{"formula": "InP (001) (clean, 2x4 mixed-dimer reconstruction)", "case": "reaction AsH2C(CH3)3(g) → AsHC(CH3)3* + H* (dissociative adsorption; AsHC(CH3)3 goes to the In atom and H to the P atom) at the two atoms of one dimer (bare In and bare P), surface supercell of 2.77 nm²", "xc": "r2SCAN+rVV10", "length of the new As-In bond in the product [Å]": 2.62, "length of the new H-P bond in the product [Å]": 1.42}